DFT results

YLuSi2O7 (C2) | RPBE | mh* (harmonic average over directions) 2.738 m0